## monoclinic Ca₃Pt₄Ga₂ (C2/m)
r2SCAN results
remark: metallic, and in good metals electrons carry most of the heat
bulk over shear modulus: 2.71
longitudinal sound speed: 3.79 km/s
transverse sound speed: 1.89 km/s
mean sound speed: 2.12 km/s
Debye temperature: 228 K
minimum lattice thermal conductivity: 0.55 W/(m K)

## monoclinic MgSc₅N₆ (C2/m)
r2SCAN results
remark: metallic, and in good metals electrons carry most of the heat
bulk over shear modulus: 1.44
longitudinal sound speed: 9.65 km/s
transverse sound speed: 5.79 km/s
mean sound speed: 6.40 km/s
Debye temperature: 850 K
minimum lattice thermal conductivity: 2.3 W/(m K)

## Ni(O2)F (C2221)
r2SCAN+U results
remark: metallic, and in good metals electrons carry most of the heat
bulk over shear modulus: 2.08
longitudinal sound speed: 5.82 km/s
transverse sound speed: 3.15 km/s
mean sound speed: 3.52 km/s
Debye temperature: 487 K
minimum lattice thermal conductivity: 1.5 W/(m K)

## wurtzite AlAs
r2SCAN results
bulk over shear modulus: 1.74
longitudinal sound speed: 6.02 km/s
transverse sound speed: 3.44 km/s
mean sound speed: 3.82 km/s
Debye temperature: 400 K
minimum lattice thermal conductivity: 0.89 W/(m K)
lab value: AlAs (F-43m): longitudinal speed of sound = 5.7 km/s (approximate, derived from GaAs/AlAs superlattice line frequencies with elastic model, along growth axis, Raman folded acoustic phonons), Debye temperature = 416 K (single crystal)

## rhombohedral Mg₂Co₃Ni (R3̄m)
r2SCAN results
remark: metallic, and in good metals electrons carry most of the heat
bulk over shear modulus: 2.18
longitudinal sound speed: 5.77 km/s
transverse sound speed: 3.08 km/s
mean sound speed: 3.44 km/s
Debye temperature: 433 K
minimum lattice thermal conductivity: 1.2 W/(m K)

## monoclinic CuAgAu₄ (C2/m)
r2SCAN results
remark: metallic, and in good metals electrons carry most of the heat
bulk over shear modulus: 5.87
longitudinal sound speed: 3.33 km/s
transverse sound speed: 1.24 km/s
mean sound speed: 1.41 km/s
Debye temperature: 164 K
minimum lattice thermal conductivity: 0.50 W/(m K)

## orthorhombic MgGaCrS₄ (Imma)
r2SCAN results
bulk over shear modulus: 2.37
longitudinal sound speed: 6.25 km/s
transverse sound speed: 3.25 km/s
mean sound speed: 3.64 km/s
Debye temperature: 405 K
minimum lattice thermal conductivity: 0.99 W/(m K)

## tetragonal YMnCoP₂ (I4̄m2)
r2SCAN results
remark: metallic, and in good metals electrons carry most of the heat
bulk over shear modulus: 1.34
longitudinal sound speed: 6.92 km/s
transverse sound speed: 4.23 km/s
mean sound speed: 4.67 km/s
Debye temperature: 578 K
minimum lattice thermal conductivity: 1.5 W/(m K)

## tetragonal SrTe₃ (P4̄2₁m)
r2SCAN+rVV10 results
bulk over shear modulus: 1.63
longitudinal sound speed: 3.18 km/s
transverse sound speed: 1.85 km/s
mean sound speed: 2.05 km/s
Debye temperature: 190 K
minimum lattice thermal conductivity: 0.37 W/(m K)

## B2AsP (P-4m2)
r2SCAN results
bulk over shear modulus: 1.01
longitudinal sound speed: 9.28 km/s
transverse sound speed: 6.06 km/s
mean sound speed: 6.64 km/s
Debye temperature: 849 K
minimum lattice thermal conductivity: 2.2 W/(m K)

## tetragonal Y₂MnZnC (P4/mmm)
r2SCAN results
remark: metallic, and in good metals electrons carry most of the heat
bulk over shear modulus: 1.39
longitudinal sound speed: 5.65 km/s
transverse sound speed: 3.42 km/s
mean sound speed: 3.78 km/s
Debye temperature: 421 K
minimum lattice thermal conductivity: 0.97 W/(m K)

## tetragonal ordered Mg₀.₂₅Hg₀.₂₅Zn₀.₅Se (I4̄2m)
r2SCAN+rVV10 results
bulk over shear modulus: 2.87
longitudinal sound speed: 3.92 km/s
transverse sound speed: 1.91 km/s
mean sound speed: 2.15 km/s
Debye temperature: 219 K
minimum lattice thermal conductivity: 0.51 W/(m K)

## tetragonal MoCrB₂ (I4̄m2)
r2SCAN results
remark: metallic, and in good metals electrons carry most of the heat
bulk over shear modulus: 1.26
longitudinal sound speed: 8.72 km/s
transverse sound speed: 5.42 km/s
mean sound speed: 5.97 km/s
Debye temperature: 841 K
minimum lattice thermal conductivity: 2.4 W/(m K)

## triclinic MoO₂Te (P1̄)
r2SCAN+U results
remark: metallic, and in good metals electrons carry most of the heat
bulk over shear modulus: 3.73
longitudinal sound speed: 4.87 km/s
transverse sound speed: 2.16 km/s
mean sound speed: 2.44 km/s
Debye temperature: 293 K
minimum lattice thermal conductivity: 0.83 W/(m K)

## quaternary Heusler MnCoNiSn (F4̄3m)
r2SCAN results
remark: metallic, and in good metals electrons carry most of the heat
bulk over shear modulus: 1.97
longitudinal sound speed: 5.42 km/s
transverse sound speed: 2.98 km/s
mean sound speed: 3.32 km/s
Debye temperature: 413 K
minimum lattice thermal conductivity: 1.1 W/(m K)

## Ca3Ni2P3 (Cmcm)
r2SCAN results
remark: metallic, and in good metals electrons carry most of the heat
bulk over shear modulus: 1.51
longitudinal sound speed: 6.35 km/s
transverse sound speed: 3.76 km/s
mean sound speed: 4.17 km/s
Debye temperature: 469 K
minimum lattice thermal conductivity: 1.1 W/(m K)